| Formula | Symmetry | Case | Method | Remark | Surface energy [J/m²] | experiment |
|---|---|---|---|---|---|---|
| α-cristobalite SiO2 | P41212 | (001) surface, 8.8 Å film | DFT (PBEsol) | - | 2.06 | SiO2 (phase not stated): mean surface energy 0.287 J/m² |
| Ni6SbTe2 | I4mm | (100) surface, 3.8 Å film | PET-OMat-S (machine-learned potential) | - | 1.02 | - |
| BrF2HgRb(010) surface | P2_1/m | slab thickness = 7.3 Å | r2SCAN+D3(BJ)-ATM | - | 0.24 | - |
| AsFrNa2S4(100) surface | I-42m | slab thickness = 3.6 Å | DFT (PBEsol) | - | 0.27 | - |
| ordered MoP1.5As0.5(010) surface | Cm | slab thickness = 7.9 Å | BEEF-vdW | doubtful: it includes the strain energy of another functional's geometry | 2.21 | - |
| BaEr2NiO5(100) surface | Immm | slab thickness = 3.7 Å | SevenNet-0 (machine-learned potential) | - | 0.99 | - |
| anatase-type NOTa(110) surface | - | slab thickness = 9.7 Å | HSE06 hybrid DFT | - | 1.84 | - |
| Ti6O | Cmmm | (010) surface, 8.1 Å film | SevenNet-l3i5 (machine-learned potential) | - | 1.47 | - |
| Ti2PtAgAl2 | P-6m2 | (11-20) surface, 6.6 Å film | EAM (force field) | - | 1.16 | - |
| Al2Ga2Mg(100) surface | I4/mmm | slab thickness = 4.1 Å | PET-OMat-S (machine-learned potential) | - | 0.71 | - |
| BaBi5(100) surface | Immm | slab thickness = 7.6 Å | r2SCAN+SOC | doubtful: it includes the strain energy of another functional's geometry | 0.33 | - |
| PPd4(110) surface | I4_1/a | slab thickness = 5.4 Å | DFT (PBEsol) | - | 1.54 | - |
| La3Pd | Cmcm | (110) surface, 3.7 Å film | r2SCAN meta-GGA | - | 0.90 | - |
| C4NbTa4(001) surface | I4/m | slab thickness = 8.9 Å | DFT (PBEsol) | - | 2.13 | - |
| ordered AlAs0.4Sb0.6(11-20) surface | R3m | slab thickness = 4.2 Å | SOGGA | doubtful: it includes the strain energy of another functional's geometry | 0.56 | - |
| cubic BiRb3(110) surface | Fm-3m | slab thickness = 12.6 Å | SevenNet-0 (machine-learned potential) | - | -0.01 | - |
| Ag8AuPt2(001) surface | C2/m | slab thickness = 18.3 Å | rMS-RPBEl | doubtful: it includes the strain energy of another functional's geometry | 1.33 | - |
| dhcp FeH | P63/mmc | (11-20) surface, 5.2 Å film | r2SCAN meta-GGA | - | 1.58 | - |
| tin monosulfide(100) surface | I4/m | slab thickness = 11.1 Å | HSE06 hybrid DFT | - | 0.04 | - |
| V5W2Cr | I4/mmm | (100) surface, 4.2 Å film | HSE06 hybrid DFT | doubtful: it includes the strain energy of another functional's geometry | 3.13 | - |
| CaZn5Zr4(101) surface | P4/mmm | slab thickness = 13.2 Å | r2SCAN meta-GGA | - | 1.71 | - |
| CrMn3V4(110) surface | P4/mmm | slab thickness = 6.0 Å | SevenNet-0 (machine-learned potential) | - | 2.99 | - |
| TaNb2Mo3 | P4/mmm | (110) surface, 6.8 Å film | DFT (PBEsol) | - | 3.01 | - |
| MgPSn(100) surface | P4/nmm | slab thickness = 13.1 Å | HSE06 hybrid DFT | doubtful: it includes the strain energy of another functional's geometry | 0.47 | - |
| CoCuTi6(100) surface | I4/mmm | slab thickness = 4.2 Å | DFT-LDA | doubtful: it includes the strain energy of another functional's geometry | 2.09 | - |
| wolframite-type gallium niobate(010) surface | - | slab thickness = 11.1 Å | HISS+SOC | doubtful: it includes the strain energy of another functional's geometry | 1.26 | - |
| orthorhombic ruthenium diboride(110) surface | - | slab thickness = 9.7 Å | DFT (PBEsol) | - | 2.39 | - |
| BaCaSr4(110) surface | P4/mmm | slab thickness = 6.7 Å | PET-MAD-S 1.6 (machine-learned potential) | doubtful: the cells may differ in a second way, such as a distortion that only some of them made, so their differences needn't come from the stated change | 0.37 | - |
| CuNi(001) surface | I4_1/amd | slab thickness = 15.7 Å | EAM (force field) | - | 2.70 | - |
| SrMgPt2Si2 | P-3m1 | (11-20) surface, 8.5 Å film | r2SCAN meta-GGA | - | 1.09 | - |
| GeSY(101) surface | P4/nmm | slab thickness = 10.3 Å | rMS-RPBEl | doubtful: it includes the strain energy of another functional's geometry | 0.76 | - |
| In5NiPd4(110) surface | P4/mmm | slab thickness = 6.8 Å | r2SCAN+rVV10 | - | 1.18 | - |